Relaxed structures from a DFT study of these cases:
- the reaction Fe(CO)* + CO(g) → Fe(CO)2* at a top Fe atom (originally bonded to 5 Cl) on FeCl2(10-14)
- the reaction Fe(CO)2* + 2 Cl* → Fe vacancy + FeCl2(CO)2(g) at a top Fe atom (originally bonded to 5 Cl) on FeCl2(10-14)
- the reaction Fe* + 2 Cl* → Fe vacancy + FeCl2(g) at a top Fe atom (originally bonded to 5 Cl) on FeCl2(10-14)
- the reaction Fe* + 2 Cl* + 2 CO(g) → Fe vacancy + FeCl2(CO)2(g) at a top Fe atom (originally bonded to 5 Cl) on FeCl2(10-14)
- the etch reaction FeCl2(s) + 2 CO(g) → FeCl2(CO)2(g) of bulk FeCl2 (C2/m)
- a top Fe atom (originally bonded to 5 Cl) carrying 1 CO on FeCl2(10-14)
- a top Fe atom (originally bonded to 5 Cl) carrying 2 CO on FeCl2(10-14)

They can include metastable forms and reference structures, such as a clean host or a free molecule. Learned potentials proposed many of the starting structures, and made any amorphous part.

A slab (C2Cl48Fe24O2, net moment 96 μB), relaxed in r2SCAN+rVV10 with the first 18 atoms held:
76
Lattice="12.7054 0 0 4.7494 11.7843 0 0 0 27.5" pbc="T T F"
Cl 12.694 0.236 6
Cl 2.897 2.197 6.006
Cl 5.807 4.163 6.002
Cl 8.714 6.128 6.001
Cl 11.624 8.093 6
Cl 14.535 10.052 6.007
Cl 7.803 0.85 6.391
Cl 10.709 2.814 6.392
Cl 13.62 4.779 6.391
Cl 3.822 6.742 6.392
Cl 6.731 8.708 6.392
Cl 9.64 10.672 6.392
Fe 10.369 0.434 6.54
Fe 13.275 2.403 6.539
Fe 3.48 4.364 6.538
Fe 6.388 6.33 6.539
Fe 9.296 8.295 6.538
Fe 12.207 10.258 6.539
Fe 10.694 2.939 8.832
Cl 10.167 0.486 8.921
Fe 7.783 0.966 8.865
Cl 13.088 2.46 8.921
Cl 8.294 3.382 8.891
Cl 3.28 4.402 8.926
Fe 13.609 4.899 8.867
Cl 11.232 5.368 8.896
Cl 6.196 6.353 8.912
Fe 3.818 6.846 8.869
Cl 9.132 8.327 8.909
Fe 6.727 8.805 8.855
Cl 4.326 9.25 8.891
Cl 12.019 10.307 8.929
Fe 9.631 10.766 8.859
Cl 7.264 11.222 8.928
Cl 5.388 1.406 8.976
Cl 14.146 7.321 8.952
Cl 10.683 3.012 11.284
Cl 6.77 8.791 11.3
Cl 4.826 11.621 11.341
Cl 7.802 1.008 11.361
Fe 8.245 3.39 11.386
Cl 5.795 3.799 11.424
Cl 13.609 4.956 11.374
Fe 11.172 5.387 11.391
Cl 8.711 5.784 11.387
Cl 3.84 6.891 11.364
Cl 11.662 7.767 11.419
Fe 4.354 9.293 11.375
Cl 9.6 10.811 11.375
Fe 7.155 11.208 11.447
Fe 5.353 1.409 11.492
Fe 14.127 7.328 11.456
Cl 14.604 9.694 11.639
Cl 2.884 1.855 11.712
Fe 5.872 3.868 13.815
Fe 8.769 5.916 13.777
Fe 11.72 7.884 13.803
Cl 4.39 9.147 13.843
Cl 5.455 1.346 13.948
O 11.569 1.962 13.909
Cl 8.245 3.385 13.875
Cl 11.122 5.359 13.873
Cl 7.312 11.065 13.879
Cl 14.059 7.237 13.973
C 12.156 1.017 14.098
Fe 3.065 1.722 14.12
Fe 14.744 9.64 14.15
Cl 3.625 4.049 14.383
Cl 6.543 6.114 14.374
Cl 9.485 8.13 14.359
Cl 12.472 10.078 14.401
Fe 5.141 11.301 15.122
Cl 1.685 1.517 15.988
Cl 15.543 10.947 15.97
C 5.933 10.028 16.503
O 6.389 9.314 17.245

A slab (C2Cl48Fe24O2, net moment 92 μB), relaxed in r2SCAN+rVV10 with the first 18 atoms held:
76
Lattice="12.7054 0 0 4.7494 11.7843 0 0 0 27.5" pbc="T T F"
Cl 12.694 0.236 6
Cl 2.897 2.197 6.006
Cl 5.807 4.163 6.002
Cl 8.714 6.128 6.001
Cl 11.624 8.093 6
Cl 14.535 10.052 6.007
Cl 7.803 0.85 6.391
Cl 10.709 2.814 6.392
Cl 13.62 4.779 6.391
Cl 3.822 6.742 6.392
Cl 6.731 8.708 6.392
Cl 9.64 10.672 6.392
Fe 10.369 0.434 6.54
Fe 13.275 2.403 6.539
Fe 3.48 4.364 6.538
Fe 6.388 6.33 6.539
Fe 9.296 8.295 6.538
Fe 12.207 10.258 6.539
Cl 4.315 9.269 8.793
Cl 10.17 0.491 8.925
Fe 7.797 0.966 8.859
Cl 5.399 1.396 8.94
Cl 13.073 2.48 8.922
Fe 10.686 2.941 8.873
Cl 8.304 3.382 8.905
Cl 3.27 4.432 8.927
Fe 13.597 4.915 8.873
Cl 11.219 5.362 8.925
Cl 6.179 6.372 8.917
Fe 3.805 6.872 8.86
Cl 14.126 7.334 8.93
Cl 9.127 8.322 8.912
Fe 6.721 8.812 8.855
Cl 12.005 10.31 8.935
Fe 9.623 10.75 8.853
Cl 7.266 11.22 8.855
Fe 4.322 9.373 11.235
Cl 4.84 11.666 11.21
Cl 6.739 8.847 11.303
Cl 7.777 1.028 11.363
Fe 5.334 1.435 11.428
Cl 2.894 1.882 11.371
Cl 10.674 3.003 11.369
Fe 8.217 3.404 11.417
Cl 5.778 3.856 11.364
Cl 13.605 4.999 11.393
Fe 11.157 5.374 11.424
Cl 8.695 5.794 11.387
Cl 3.814 6.988 11.368
Fe 14.083 7.381 11.431
Cl 11.62 7.777 11.406
Cl 9.522 10.819 11.404
Fe 7.136 11.269 11.366
Cl 14.548 9.765 11.494
Fe 2.706 1.888 13.725
Fe 5.742 3.918 13.746
Cl 4.34 9.491 13.7
Cl 5.272 1.454 13.833
Fe 8.698 5.947 13.776
Fe 11.663 7.969 13.785
Cl 8.14 3.434 13.894
Cl 11.072 5.421 13.9
Cl 14.026 7.421 13.942
Cl 13.029 1.711 13.998
Fe 14.644 9.904 13.958
Cl 7.235 11.264 14.188
Cl 3.417 4.054 14.29
Cl 6.431 6.154 14.304
Cl 9.415 8.179 14.326
Cl 12.382 10.215 14.326
Fe 5.123 11.367 15.142
Cl 15.563 11.478 15.542
C 5.374 9.97 16.185
C 0.802 0.661 16.446
O 5.556 9.101 16.897
O 1.082 1.338 17.317

A slab (C2Cl48Fe24O2, net moment 92 μB), relaxed in r2SCAN+rVV10 with the first 18 atoms held:
76
Lattice="12.7054 0 0 4.7494 11.7843 0 0 0 27.5" pbc="T T F"
Cl 12.694 0.236 6
Cl 2.897 2.197 6.006
Cl 5.807 4.163 6.002
Cl 8.714 6.128 6.001
Cl 11.624 8.093 6
Cl 14.535 10.052 6.007
Cl 7.803 0.85 6.391
Cl 10.709 2.814 6.392
Cl 13.62 4.779 6.391
Cl 3.822 6.742 6.392
Cl 6.731 8.708 6.392
Cl 9.64 10.672 6.392
Fe 10.369 0.434 6.54
Fe 13.275 2.403 6.539
Fe 3.48 4.364 6.538
Fe 6.388 6.33 6.539
Fe 9.296 8.295 6.538
Fe 12.207 10.258 6.539
Cl 4.317 9.265 8.802
Cl 10.172 0.49 8.925
Fe 7.798 0.965 8.859
Cl 5.4 1.395 8.94
Cl 13.074 2.478 8.922
Fe 10.687 2.94 8.874
Cl 8.304 3.381 8.905
Cl 3.271 4.431 8.927
Fe 13.598 4.914 8.873
Cl 11.219 5.361 8.925
Cl 6.179 6.369 8.918
Fe 3.804 6.869 8.861
Cl 14.127 7.335 8.933
Cl 9.128 8.321 8.912
Fe 6.722 8.808 8.857
Cl 12.008 10.308 8.935
Fe 9.625 10.75 8.854
Cl 7.266 11.216 8.855
Fe 4.326 9.37 11.248
Cl 4.841 11.661 11.22
Cl 6.742 8.845 11.306
Cl 7.779 1.025 11.363
Fe 5.336 1.433 11.428
Cl 2.897 1.881 11.371
Cl 10.675 3.001 11.367
Fe 8.219 3.402 11.416
Cl 5.779 3.853 11.366
Cl 13.606 4.994 11.39
Fe 11.158 5.37 11.425
Cl 8.695 5.792 11.389
Cl 3.816 6.986 11.37
Fe 14.084 7.377 11.435
Cl 11.621 7.775 11.409
Cl 9.525 10.818 11.404
Fe 7.14 11.269 11.36
Cl 14.55 9.766 11.496
Fe 2.716 1.889 13.726
Fe 5.749 3.913 13.747
Cl 4.342 9.484 13.716
Cl 5.276 1.448 13.835
Fe 8.701 5.943 13.778
Fe 11.663 7.972 13.789
Cl 8.144 3.425 13.893
Cl 11.069 5.415 13.899
Cl 14.025 7.408 13.937
Cl 13.036 1.728 13.981
Fe 14.65 9.903 13.955
Cl 7.232 11.271 14.205
Cl 3.426 4.055 14.29
Cl 6.439 6.146 14.314
Cl 9.418 8.178 14.329
Cl 12.389 10.207 14.341
Fe 5.113 11.395 15.141
Cl 15.55 11.518 15.505
C 5.349 10.007 16.2
C 0.784 0.698 16.438
O 5.523 9.146 16.922
O 1.061 1.381 17.306

A slab (C2Cl48Fe24O2, net moment 92 μB), relaxed in r2SCAN+rVV10 with the first 18 atoms held:
76
Lattice="12.7054 0 0 4.7494 11.7843 0 0 0 27.5" pbc="T T F"
Cl 12.694 0.236 6
Cl 2.897 2.197 6.006
Cl 5.807 4.163 6.002
Cl 8.714 6.128 6.001
Cl 11.624 8.093 6
Cl 14.535 10.052 6.007
Cl 7.803 0.85 6.391
Cl 10.709 2.814 6.392
Cl 13.62 4.779 6.391
Cl 3.822 6.742 6.392
Cl 6.731 8.708 6.392
Cl 9.64 10.672 6.392
Fe 10.369 0.434 6.54
Fe 13.275 2.403 6.539
Fe 3.48 4.364 6.538
Fe 6.388 6.33 6.539
Fe 9.296 8.295 6.538
Fe 12.207 10.258 6.539
Fe 3.797 6.852 8.844
Cl 10.196 0.47 8.928
Fe 7.815 0.953 8.858
Cl 5.421 1.405 8.88
Cl 13.078 2.43 8.923
Fe 10.699 2.917 8.86
Cl 8.318 3.37 8.875
Cl 3.273 4.4 8.902
Fe 13.594 4.885 8.853
Cl 11.215 5.335 8.879
Cl 6.198 6.38 8.914
Cl 14.121 7.309 8.889
Cl 9.107 8.347 8.922
Fe 6.725 8.802 8.909
Cl 12.018 10.305 8.921
Fe 9.632 10.784 8.875
Cl 4.374 9.281 9.045
Cl 7.234 11.206 8.991
Cl 2.924 1.839 11.249
Cl 7.806 1.034 11.348
Cl 10.686 2.987 11.345
Cl 5.815 3.864 11.288
Cl 13.575 4.929 11.332
Cl 8.7 5.809 11.31
Cl 3.775 6.776 11.286
Cl 11.599 7.761 11.307
Fe 5.383 1.466 11.363
Fe 8.26 3.42 11.373
Fe 11.146 5.369 11.381
Fe 14.05 7.31 11.392
Cl 14.581 9.685 11.403
Cl 9.672 10.855 11.387
Cl 6.789 8.825 11.459
Fe 7.251 11.21 11.501
Fe 4.315 9.119 11.567
Cl 4.878 11.443 12.082
Fe 2.953 2.298 13.561
Fe 5.856 4.094 13.669
Fe 8.738 6.002 13.694
Fe 11.601 8.019 13.687
Cl 5.332 1.663 13.816
Cl 13.318 2.37 13.827
Cl 8.191 3.486 13.833
Cl 13.817 7.248 13.85
Fe 14.654 9.793 13.799
Cl 11.025 5.424 13.851
Cl 3.968 8.629 13.892
Cl 7.431 11.661 14.039
Cl 3.603 4.43 14.224
Cl 9.389 8.276 14.222
Cl 6.544 6.275 14.329
Cl 12.428 10.206 14.258
Fe 0.445 0.103 14.507
Cl 10.854 0.051 14.655
C 5.408 10.341 15.363
C 0.611 0.834 16.079
O 5.736 9.557 16.124
O 0.71 1.315 17.106
